## Pt4Cu (I4/m), (110) surface, 12.9 Å film
MEAM (force field) results
surface energy: 2.44 J/m2